Calculated properties

## BHBr<sub>2</sub>/Mo(110)
rev-vdW-DF2 results
remark: some starts fell apart, so it may be short-lived
adsorption zero-point energy difference, adsorbed minus free state: -0.01 eV
Bader charge on the adsorbate (net): -0.81 e
work function change upon adsorption at one adsorbate per 1.12 nm²: -0.24 eV
highest harmonic vibrational frequency of the adsorbate: 1936 cm-1